## Ba3FeRhO6 (No. 167)
r2SCAN+U results
hole mass (in the ab plane): 21 m_e
hole mass (along c): 3.6 m_e